Calculated properties

At the r2SCAN level, MnFe3B8 [Pm] shows a volume per atom of 7.2 Å3/atom.
According to r2SCAN, the (0001) face of In2BaGe6As2 [P63/mmc] has an electron work function of 1.54 eV.